{"formula": "HfSnO4", "sg": "R-3m", "xc": "SevenNet-0 (machine-learned potential)", "volume per atom [Å3/atom]": 11.2}